{"formula": "SrCaOsH6", "sg": "F-43m", "xc": "HSE06", "remark": "doubtful: it includes the strain energy of another functional's geometry", "energy of mixing from Sr2OsH6 and Ca2OsH6 in the Fm-3m structure [meV/atom]": 11.77}